DFT results

Within RPBE, a sheet of GaCrS₂Cl₂ is found to have a maximum local spin moment of 3.096 Bohr magnetons.
orthorhombic CrLaO₃ (AFM stacking of FM (010) layers) was studied in r²SCAN+rVV10, where its maximum local spin moment equals 2.370 Bohr magnetons. In experiments on CrLaO3 (orthorhombic perovskite, Pnma), the ordered moment is 2.5 μB (for Cr, neutron diffraction).